r2SCAN+rVV10 gives RbRuH2Cl8 in P-1 a principal EFG component V_zz at the Rb site of -0.60 ×10²¹ V/m², an asymmetry parameter η of the Rb EFG tensor of 0.86, a magnitude of the Rb quadrupole coupling constant of 1.94 MHz, a highest NQR transition frequency for Rb of 1.08 MHz, a principal EFG component V_zz at the Ru site of -3.60 ×10²¹ V/m² and an asymmetry parameter η of the Ru EFG tensor of 0.48.
r2SCAN meta-GGA gives La₃Zn₃Ga₂ intermetallic in Cmcm a La 5d partial density of states at the Fermi level per eV per La atom of 0.92, a La 4f partial density of states at the Fermi level per eV per La atom of 0.10, a Zn 3d partial density of states at the Fermi level per eV per Zn atom of 0.012, a Ga 4s partial density of states at the Fermi level per eV per Ga atom of 0.014 and a Ga 4p partial density of states at the Fermi level per eV per Ga atom of 0.40.
r2SCAN meta-GGA predicts that Ca₆Ga₂Sb (calcium gallium antimonide) in Immm has a Ga 4s orbital occupancy per atom of 1.6, a band center ε_4s − E_F of occupied Ga states of -5.83 eV, a Ga 4p orbital occupancy per atom of 3.4, a band center ε_4p − E_F of occupied Ga states of -1.30 eV, a Sb 5s orbital occupancy per atom of 1.8 and a band center ε_5s − E_F of occupied Sb states of -9.48 eV.
r2SCAN meta-GGA predicts that tricalcium phosphate in Amm2 has a formation enthalpy of -3.05 eV per atom. Experiment gives Ca3(PO4)2 (phase not stated) a formation enthalpy of -4137.6 kJ/mol (298 K).
r2SCAN meta-GGA predicts that GaAl₂As₃ (gallium aluminum arsenide) in Cc has an As 4p orbital occupancy per atom of 3.8 and an arsenic 4p band centre (filled states only, valence band top at zero) of -2.66 eV.
r2SCAN meta-GGA predicts that Hf3 In2 Pd1 Pt2 Zn1 in Amm2 has a ρλ figure of merit along the worst transport axis of 345 ×10⁻¹⁶ Ω m².
r2SCAN+rVV10 gives Cs₂K₃CuSb₂ (cesium potassium copper antimonide) in R3̄m a formation energy relative to the convex hull of 24 meV/atom, a cohesive energy E_c of 2.26 eV per atom, a density ρ of 3.80 g/cm3 and a DFT+SOC formation energy of -0.500 eV per atom.
r2SCAN meta-GGA predicts that Ir₂HfSn intermetallic in P6₃/mmc has a Sn 5p orbital occupancy per atom of 2.7 and a band center ε_5p − E_F of occupied Sn states of -4.26 eV.
r2SCAN meta-GGA gives AlRhO₂ (aluminum rhodium oxide) in P6₃/mmc a Bader volume averaged over Al sites of 3.0 Å³, a Bader volume averaged over Rh sites of 15.4 Å³ and a Bader volume averaged over O sites of 10.9 Å³.
r2SCAN shifted to the HSE06 gap predicts that strontium hafnium sulfide in P2₁/m has an index of refraction at 589 nm approximately perpendicular to the bc-plane of 2.50, a principal refractive index at 589 nm (axis inclined 5° to c) of 2.72 and a b-axis refractive index at 589 nm of 2.76.
r2SCAN+U gives Cs₂CeCl₅ (cesium cerium chloride) in Pnma a volume magnetization μ_0M of 0.043 T.
r2SCAN+U gives InWO₄ (indium tungsten oxide) in Cmmm an electron DOS mass m_de of 2.8 m_0, an effective density of states for electrons at room temperature of 1.2e+20 cm⁻³, a ΔE to next CB (same spin) of 0.22 eV, an energy of the opposite-spin conduction band minimum above the CBM of 0.34 eV, a hole effective mass of 1.2 m_0 and an effective hole mass for density of states calculations of 1.7 m_0.